{"compound": "Hf2NbGa2", "space_group": "P4/mbm, No. 127", "method": "DFT (r2SCAN)", "Nb-site μ_spin magnitude (incl. SOC) [Bohr magnetons]": 0.50}
{"compound": "YPSe", "space_group": "Pnma", "method": "DFT (r2SCAN)", "bulk elastic modulus [GPa]": 75}
{"compound": "Ag3In2(PO4)3", "space_group": "C2/c, No. 15", "method": "DFT (r2SCAN)", "E(VB) − E(VB−1) [eV]": 0.00}
{"compound": "Li17Ag3Sn6", "space_group": "P31m, No. 157", "method": "DFT (r2SCAN)", "bulk resistivity times mean free path along the axis where the product is largest [×10⁻¹⁶ Ω m²]": 44.3}